According to r2SCAN+rVV10, monoclinic C₁₂H₁₄BiBr₅N₂ (space group P2₁) has a field gradient Vzz (Bi) of 26.2 ×10²¹ V/m², a field gradient's asymmetry (Bi) of 0.25, a quadrupole coupling size (Bi) of 267 MHz and a highest NQR line (Bi) of 44.3 MHz.

At the r2SCAN+U+rVV10 level, VO(SO4)·5H2O (space group Pmn21) shows a field gradient Vzz (V) of 0.99 ×10²¹ V/m², a field gradient's asymmetry (V) of 0.13, a quadrupole coupling size (V) of 1.25 MHz, a highest NQR line (V) of 0.267 MHz, a field gradient Vzz (S) of 1.28 ×10²¹ V/m² and a field gradient's asymmetry (S) of 0.75.

According to r²SCAN, AgGaAl (space group I4mm) has a field gradient Vzz (Ag) of 0.13 ×10²¹ V/m², a field gradient's asymmetry (Ag) of 0.00, a field gradient Vzz (Ga) of -1.04 ×10²¹ V/m², a field gradient's asymmetry (Ga) of 0.00, a quadrupole coupling size (Ga) of 4.32 MHz and a highest NQR line (Ga) of 2.16 MHz.

At the r2SCAN+rVV10 level, monoclinic K₂MgTe₆U₂ (space group C2/m) shows a field gradient Vzz (K) of -0.99 ×10²¹ V/m², a field gradient's asymmetry (K) of 0.02, a quadrupole coupling size (K) of 1.44 MHz, a highest NQR line (K) of 0.721 MHz, a field gradient Vzz (Mg) of -0.12 ×10²¹ V/m² and a field gradient's asymmetry (Mg) of 0.40.

According to r²SCAN, skutterudite NiP₃ has a field gradient Vzz (Ni) of -1.24 ×10²¹ V/m², a field gradient's asymmetry (Ni) of 0.00, a quadrupole coupling size (Ni) of 4.85 MHz, a highest NQR line (Ni) of 2.43 MHz, a field gradient Vzz (P) of 4.26 ×10²¹ V/m² and a field gradient's asymmetry (P) of 0.61.

At the r²SCAN level, Mn5Rh6As (space group Immm) shows a field gradient Vzz (As) of -1.11 ×10²¹ V/m², a field gradient's asymmetry (As) of 0.24, a quadrupole coupling size (As) of 8.36 MHz and a highest NQR line (As) of 4.22 MHz.

At the r²SCAN level, orthorhombic FeHfMo (space group Imma) shows a field gradient Vzz (Hf) of 4.86 ×10²¹ V/m², a field gradient's asymmetry (Hf) of 0.68, a quadrupole coupling size (Hf) of 396 MHz, a highest NQR line (Hf) of 80.7 MHz, a field gradient Vzz (Mo) of -4.18 ×10²¹ V/m² and a field gradient's asymmetry (Mo) of 0.54.

According to r2SCAN+rVV10, CuP4S3Br (space group Cmce) has a field gradient Vzz (Cu) of -1.19 ×10²¹ V/m², a field gradient's asymmetry (Cu) of 0.82, a quadrupole coupling size (Cu) of 6.34 MHz, a highest NQR line (Cu) of 3.50 MHz, a field gradient Vzz (Br) of 18.4 ×10²¹ V/m² and a field gradient's asymmetry (Br) of 0.80.

At the r²SCAN level, hexagonal AgGd₃S₇Sn (space group P6₃) shows a field gradient Vzz (Sn) of -3.50 ×10²¹ V/m² and a field gradient's asymmetry (Sn) of 0.00.

At the r2SCAN+rVV10 level, Ba2Ca3Sb4 (space group P21/c) shows a field gradient Vzz (Ba) of 3.80 ×10²¹ V/m², a field gradient's asymmetry (Ba) of 0.54, a quadrupole coupling size (Ba) of 21.7 MHz and a highest NQR line (Ba) of 11.4 MHz.

According to r²SCAN, orthorhombic Ge₂NiPd₃ (space group Ibam) has a field gradient Vzz (Ni) of 2.03 ×10²¹ V/m², a field gradient's asymmetry (Ni) of 0.96, a quadrupole coupling size (Ni) of 7.94 MHz, a highest NQR line (Ni) of 4.54 MHz, a field gradient Vzz (Ge) of -5.58 ×10²¹ V/m² and a field gradient's asymmetry (Ge) of 0.10.

According to r²SCAN, SrIr2In3 (space group Cmcm) has a field gradient Vzz (Sr) of -8.35 ×10²¹ V/m², a field gradient's asymmetry (Sr) of 0.15, a quadrupole coupling size (Sr) of 61.6 MHz and a highest NQR line (Sr) of 10.2 MHz.

According to r²SCAN, rhombohedral AgO₆SbSr₃ (space group R3̄c) has a field gradient Vzz (Ag) of -8.40 ×10²¹ V/m², a field gradient's asymmetry (Ag) of 0.00, a field gradient Vzz (Sr) of -5.98 ×10²¹ V/m², a field gradient's asymmetry (Sr) of 0.28, a quadrupole coupling size (Sr) of 44.1 MHz and a highest NQR line (Sr) of 7.31 MHz.

According to r²SCAN, rhombohedral BaCuGe₂ (space group R3̄m) has a field gradient Vzz (Ba) of -2.98 ×10²¹ V/m², a field gradient's asymmetry (Ba) of 0.00, a quadrupole coupling size (Ba) of 17.0 MHz, a highest NQR line (Ba) of 8.50 MHz, a field gradient Vzz (Cu) of -1.59 ×10²¹ V/m² and a field gradient's asymmetry (Cu) of 0.00.

At the r²SCAN level, monoclinic Ca₂In₂Zn (space group C2/m) shows a field gradient Vzz (Zn) of 4.36 ×10²¹ V/m², a field gradient's asymmetry (Zn) of 0.14, a quadrupole coupling size (Zn) of 12.8 MHz and a highest NQR line (Zn) of 3.84 MHz.

According to r²SCAN, Ba5Pt5Zn2 (space group C2/m) has a field gradient Vzz (Zn) of 9.78 ×10²¹ V/m², a field gradient's asymmetry (Zn) of 0.24, a quadrupole coupling size (Zn) of 28.8 MHz and a highest NQR line (Zn) of 8.56 MHz.